on Ru(10-15), the step Ru(CH3C(O)CHC(CH2)O)(a) → Ru(a) + CH3C(O)CHC(CH2)O(a)
functional: harmonic transition-state theory on rev-vdW-DF2
remark: this method missed its lab check on barriers; no saddle, and the path may rise further
log10 of the rate constant of the forward reaction in s⁻¹ at 200 °C: 2.3
log10 of the rate constant of the forward reaction in s⁻¹ at 300 °C: 4.3
log10 of the rate constant of the forward reaction in s⁻¹ at 400 °C: 5.6
log10 of the reverse rate constant in s⁻¹ at 300 °C, per site at unit coverages: 6.6